Computed values

r²SCAN run on amorphous InGaZnO4 quenched at 3 K/ps, O atom (bonded to 2 Ga and 1 Zn; 3.96 Å from the defect) at interstitial H (charge -1; as H on metal; nearest metals In at 1.8 Å, Ga at 2.1 Å, Ga at 2.6 Å, Ga at 2.8 Å and Ga at 2.8 Å) (remark: such values missed their lab check; a learned potential made the glass; usually not the lowest form at this charge; includes a lasting rearrangement of the glass) finished: ¹⁷O NMR quadrupolar coupling parameter C_Q = 4.59 MHz, quadrupolar asymmetry = 0.22